Calculated properties

r²SCAN gives TiInS$_2$ (R$\bar{3}$m) a mean Bader charge (In) of 0.36 e, a mean Bader charge (Ti) of 1.78 e and a mean Bader charge (S) of -1.07 e.
r²SCAN gives Bi$_3$Sn$_9$Ba$_4$ (P6$_3$/mmc) a mean Bader charge (Ba) of 1.24 e, a mean Bader charge (Sn) of -0.40 e and a mean Bader charge (Bi) of -0.44 e.
r²SCAN gives Mo$_6$VTi$_2$ (C2/m) a mean Bader charge (Ti) of 1.12 e, a mean Bader charge (V) of 0.54 e and a mean Bader charge (Mo) of -0.46 e.
r2SCAN+U gives Na2AlCrO4 (P2/m) a mean Bader charge (Na) of 0.86 e, a mean Bader charge (Al) of 2.57 e, a mean Bader charge (Cr) of 1.82 e and a mean Bader charge (O) of -1.53 e.
r²SCAN predicts that Al$_4$Ta$_2$C$_5$ (R$\bar{3}$m) has a mean Bader charge (Ta) of 1.97 e, a mean Bader charge (Al) of 2.39 e and a mean Bader charge (C) of -2.70 e.
r²SCAN predicts that AlCo$_4$La (Cmmm) has a mean Bader charge (La) of 1.35 e, a mean Bader charge (Co) of -0.52 e and a mean Bader charge (Al) of 0.72 e.
r2SCAN+rVV10 predicts that C$_4$H$_4$O$_6$Pb (P2$_1$2$_1$2$_1$) has a mean Bader charge (Pb) of 1.55 e, a mean Bader charge (H) of 0.37 e, a mean Bader charge (C) of 1.12 e and a mean Bader charge (O) of -1.25 e.
r²SCAN gives ordered W$_{0.4}$Mo$_{0.6}$ (I4/mmm) a mean Bader charge (W) of -0.09 e and a mean Bader charge (Mo) of 0.06 e.
r²SCAN predicts that Pt$_4$Ru (R$\bar{3}$m) has a mean Bader charge (Ru) of 0.33 e and a mean Bader charge (Pt) of -0.08 e.
r²SCAN gives Pt$_3$Zr$_2$ (Cmcm) a mean Bader charge (Zr) of 1.84 e and a mean Bader charge (Pt) of -1.23 e.
r²SCAN gives BiRhY (P$\bar{6}$2m) a mean Bader charge (Y) of 1.68 e, a mean Bader charge (Rh) of -1.26 e and a mean Bader charge (Bi) of -0.42 e.
r2SCAN+rVV10 predicts that C$_2$H$_6$KO$_6$P (P2$_1$/c) has a mean Bader charge (K) of 0.89 e, a mean Bader charge (H) of 0.47 e, a mean Bader charge (C) of 0.52 e, a mean Bader charge (P) of 3.66 e and a mean Bader charge (O) of -1.40 e.
r²SCAN gives Al$_6$Cu$_6$Ca (Immm) a mean Bader charge (Ca) of 1.28 e, a mean Bader charge (Cu) of -1.04 e and a mean Bader charge (Al) of 0.83 e.
r²SCAN predicts that IrMgGe (P4/nmm) has a mean Bader charge (Mg) of 1.61 e, a mean Bader charge (Ir) of -1.20 e and a mean Bader charge (Ge) of -0.41 e.
r²SCAN gives Zn$_{17}$HfCa (R3m) a mean Bader charge (Ca) of 1.34 e, a mean Bader charge (Hf) of 1.46 e and a mean Bader charge (Zn) of -0.16 e.
r²SCAN gives TmOs2Si2 (I4/mmm) a mean Bader charge (Tm) of 1.75 e, a mean Bader charge (Os) of -1.60 e and a mean Bader charge (Si) of 0.72 e.
r²SCAN gives SnZn$_2$K$_3$F$_9$ (P$\bar{3}$m1) a mean Bader charge (K) of 0.90 e, a mean Bader charge (Zn) of 1.50 e, a mean Bader charge (Sn) of 1.67 e and a mean Bader charge (F) of -0.82 e.
r²SCAN predicts that Pt$_4$PdLa$_2$As$_3$ (P$\bar{4}$m2) has a mean Bader charge (La) of 1.70 e, a mean Bader charge (Pd) of -0.27 e, a mean Bader charge (Pt) of -0.73 e and a mean Bader charge (As) of -0.06 e.
r²SCAN gives Ti4CoNi (P4/mcc) a mean Bader charge (Ti) of 0.90 e, a mean Bader charge (Co) of -1.93 e and a mean Bader charge (Ni) of -1.66 e.
r²SCAN predicts that Zn$_3$RhLa (P2$_1$/m) has a mean Bader charge (La) of 1.39 e, a mean Bader charge (Rh) of -0.96 e and a mean Bader charge (Zn) of -0.14 e.
r²SCAN gives Zn$_2$Ir$_4$HfMg (P4/mmm) a mean Bader charge (Mg) of 1.62 e, a mean Bader charge (Hf) of 1.84 e, a mean Bader charge (Ir) of -1.13 e and a mean Bader charge (Zn) of 0.54 e.
r²SCAN predicts that Cu$_4$Gd$_4$Cs$_2$S$_9$ (C2/m) has a mean Bader charge (Cs) of 0.79 e, a mean Bader charge (Gd) of 1.90 e, a mean Bader charge (Cu) of 0.45 e and a mean Bader charge (S) of -1.22 e.
r²SCAN gives CrTi$_2$ (Cmcm) a mean Bader charge (Ti) of 0.52 e and a mean Bader charge (Cr) of -1.04 e.
r²SCAN predicts that Cs$_3$SiF$_7$ (P4/mbm) has a mean Bader charge (Cs) of 0.93 e, a mean Bader charge (Si) of 3.41 e and a mean Bader charge (F) of -0.88 e.
r2SCAN+rVV10 gives BiAs$_3$S$_6$ (P2$_1$/m) a mean Bader charge (Bi) of 1.36 e, a mean Bader charge (As) of 0.91 e and a mean Bader charge (S) of -0.68 e.
r²SCAN predicts that InSbP$_4$O$_{14}$ (Pna2$_1$) has a mean Bader charge (In) of 2.20 e, a mean Bader charge (Sb) of 3.29 e, a mean Bader charge (P) of 3.91 e and a mean Bader charge (O) of -1.51 e.
r²SCAN predicts that Mg2Ni3Ge2 (Pmma) has a mean Bader charge (Mg) of 1.60 e, a mean Bader charge (Ni) of -0.60 e and a mean Bader charge (Ge) of -0.71 e.
r2SCAN+rVV10 predicts that WCu$_2$Se$_4$ (I$\bar{4}$2m) has a mean Bader charge (Cu) of 0.38 e, a mean Bader charge (W) of 1.34 e and a mean Bader charge (Se) of -0.52 e.
r²SCAN gives Zn$_2$Zr$_5$ (C2/c) a mean Bader charge (Zr) of 0.51 e and a mean Bader charge (Zn) of -1.27 e.
r²SCAN predicts that La$_4$N$_2$BrCl (P$\bar{6}$m2) has a mean Bader charge (La) of 1.37 e, a mean Bader charge (N) of -1.87 e, a mean Bader charge (Br) of -0.85 e and a mean Bader charge (Cl) of -0.89 e.
r²SCAN predicts that Ga$_2$Ag$_4$Mg (I4/mmm) has a mean Bader charge (Mg) of 1.53 e, a mean Bader charge (Ag) of -0.47 e and a mean Bader charge (Ga) of 0.18 e.
r²SCAN predicts that Pt$_3$Sc$_7$ (P6$_3$mc) has a mean Bader charge (Sc) of 1.25 e and a mean Bader charge (Pt) of -2.92 e.